Formula; Symmetry; Theory; Remark; ΘD (elastic) [K]
O4ScTa; C2/m; PBEsol; -; 429.0
BaMo2O4; Cmcm; PET-OMat-S (machine-learned potential); doubtful: it relaxed to a cell whose proportions differ from the given one's by over 8%; 412.9